| crystal | space group | system | method | energy of the cheapest swap of two unlike atoms [eV] |
|---|---|---|---|---|
| Cs2Hg2I4Br2·H2O | Pc, monoclinic | - | r2SCAN+rVV10 | 1.12 |
| L21 Co2NbAl | - | elements: metals | r²SCAN | 1.97 |
| OsAsP | Pmn21, orthorhombic | elements: metals | r²SCAN | 6.36 |
| LaCdPSe | P3m1, trigonal | elements: metals | r2SCAN+rVV10 | 1.83 |